Simulation summary

SnPtS2Se2 (No. 164), V_{S}⁰ center, 24-atom cell; PBE+D3(BJ); mean radial displacement of the defect's first coordination shell (positive outward): -0.087 Å; maximum change in position of a host atom: 1.117 Å
Sn3GeO8 (P2/m), neutral O vacancy (site 2 of 4), 24-atom cell; PBE; mean radial displacement of the defect's first coordination shell (positive outward): -0.020 Å; maximum change in position of a host atom: 0.266 Å
In3AlO6 (R3), neutral In vacancy (site 3 of 3), 40-atom cell; PBE; mean radial displacement of the defect's first coordination shell (positive outward): 0.170 Å; maximum change in position of a host atom: 0.212 Å
Zr2N2O (P21/m), neutral O vacancy, 40-atom cell; PBE; mean radial displacement of the defect's first coordination shell (positive outward): -0.059 Å; maximum change in position of a host atom: 0.502 Å
InGaAlAs3 (No. 156), Al_{In}⁰ center, 24-atom cell; PBE; mean radial displacement of the defect's first coordination shell (positive outward): -0.136 Å; maximum change in position of a host atom: 0.165 Å
CsCl-type AlIr, V_{Ir}⁰ center, 32-atom cell; r2SCAN; mean radial displacement of the defect's first coordination shell (positive outward): -0.119 Å; maximum change in position of a host atom: 0.119 Å
TiAlC2 (No. 166), Ti_{Al}⁰ center, 28-atom cell; PBE; mean radial displacement of the defect's first coordination shell (positive outward): -0.011 Å; maximum change in position of a host atom: 0.028 Å
RhAl5 (Amm2), neutral Rh-on-Al antisite (site 3 of 5), 36-atom cell; PBEsol; mean radial displacement of the defect's first coordination shell (positive outward): -0.022 Å; maximum change in position of a host atom: 0.237 Å